DFT results

crystal, space group, system, theory, remark, result
Mo4NiCuAl10, Pmmm, -, DFT (PBEsol), -, density of electronic states g(E) within roughly 0.4 eV on either side of the Fermi level 0.466 states/eV per atom
La7In, Fm-3m, -, DFT (PBEsol), -, density of electronic states g(E) within roughly 0.4 eV on either side of the Fermi level 1.371 states/eV per atom
ScVFe4, F-43m, "Lu substituting for Sc, 1 in 4", DFT (PBEsol), doubtful, density of electronic states g(E) within roughly 0.4 eV on either side of the Fermi level 1.158 states/eV per atom; spin polarization near the Fermi level -17.73 %; total spin moment per cell 19.85 μ_B; highest spin moment of any atom 1.724 μ_B
Hf₂Zr₂Co₂In₅, "P2/m, monoclinic", -, SG4, -, density of electronic states g(E) within roughly 0.4 eV on either side of the Fermi level 0.548 states/eV per atom
LaRh₆Sn₄, "P6̄m2, hexagonal", -, rev-vdW-DF2, -, density of electronic states g(E) within roughly 0.4 eV on either side of the Fermi level 0.498 states/eV per atom
Co₂AuSi₄, "R3̄m, rhombohedral", "Ag substituting for Au (Ag_Au), 1-in-4 replacement", rev-vdW-DF2, -, density of electronic states g(E) within roughly 0.4 eV on either side of the Fermi level 0.385 states/eV per atom
ScZr4Se8, R-3m, -, r²SCAN+D3(BJ), -, density of electronic states g(E) within roughly 0.4 eV on either side of the Fermi level 0.408 states/eV per atom
ScHfIrRh, "F4̄3m, cubic", -, DFT (PBEsol), -, density of electronic states g(E) within roughly 0.4 eV on either side of the Fermi level 0.625 states/eV per atom
Fe₆CSi₂, "P6̄2m, hexagonal", -, DFT (PBEsol), -, density of electronic states g(E) within roughly 0.4 eV on either side of the Fermi level 0.833 states/eV per atom; spin polarization near the Fermi level -50.75 %; highest spin moment of any atom 2.069 μ_B
CrB-type nickel monoboride, -, "Li substituting for Ni (Li_Ni), 1-in-12 replacement", MS-B86bl, -, density of electronic states g(E) within roughly 0.4 eV on either side of the Fermi level 0.306 states/eV per atom
Ru₂Al₃, "I4/mmm, tetragonal", "Li substituting for Ru (Li_Ru), doped with 25% lithium", HSE06 hybrid DFT, -, density of electronic states g(E) within roughly 0.4 eV on either side of the Fermi level 0.256 states/eV per atom
V₆MoMn, "Cmmm, orthorhombic", -, BEEF-vdW, -, density of electronic states g(E) within roughly 0.4 eV on either side of the Fermi level 1.175 states/eV per atom
ScTaGa, "P4/nmm, tetragonal", "Sn substituting for Ga (Sn_Ga), 1-in-8 replacement", DFT (PBEsol), -, density of electronic states g(E) within roughly 0.4 eV on either side of the Fermi level 0.706 states/eV per atom
Pt₅Se₈Te₂, "P1̄, triclinic", "Cl substituting for Se (Cl_Se) (site 1 of 4), 1-in-16 replacement", BEEF-vdW, -, density of electronic states g(E) within roughly 0.4 eV on either side of the Fermi level 0.287 states/eV per atom
L12 Fe₃Ni, "Pm3̄m, cubic", -, DFT (PBEsol), -, density of electronic states g(E) within roughly 0.4 eV on either side of the Fermi level 1.511 states/eV per atom; spin polarization near the Fermi level 13.33 %; Voigt–Reuss–Hill shear modulus 94.32 GPa; E_Hill 236.8 GPa; highest spin moment of any atom 1.859 μ_B; ΔE_mix vs. Fm3̄m Ni and Fm3̄m Fe 5.818 meV atom⁻¹
Ca₂Pd₃Al₄Ge, "P4̄m2, tetragonal", -, optB88-vdW, -, density of electronic states g(E) within roughly 0.4 eV on either side of the Fermi level 0.458 states/eV per atom